First-principles data

| Formula | System | Functional | Remark | Result |
|---|---|---|---|---|
| V_O near the a-HfO2/1L-WSe2 interface | 4.2 Å into the amorphous HfO2 from interface 2, at a site bonded to 3 Hf | HISS | one site in one model; shallow levels aren't counted; a nearby site is lower; a lower state of another sort isn't counted; a lower structure may be missing | stable charge state across the band gap of monolayer WSe2 2 e |
| corundum (Al2O3) | Be-on-Al substitution (Be_Al), charge -1, Be relaxed off the site | HSE06 | - | Be–O distance for the 3 nearest O atoms among the neighbors of Be and of its initial site 1.62 Å; spring constant for stretching between beryllium and each of the 3 closest oxygen atoms adjacent to it or to its initial position 6.4 eV/Å²; Be–O distance (4th to 6th nearest O among the neighbors of Be and of its initial site) 2.48 Å; k_stretch(Be–O) for the 4th–6th closest O to Be among those adjacent to it or to its initial site -2.3 eV/Å² |